DFT results

regular Si-O bond near the interface of nitrided SiO2 on Si(001), 0.9 Å into the amorphous SiO2 from interface 1, total charge 0, reaction: among the atoms of Si-O + H2, a step that breaks H-H and forms Si-H and O-H
functional: hybrid DFT (HSE06)
remark: one path at one site in one model; a more direct path may be much lower; not checked against measurements
forward reaction barrier: 2.84 eV
backward barrier: 0.55 eV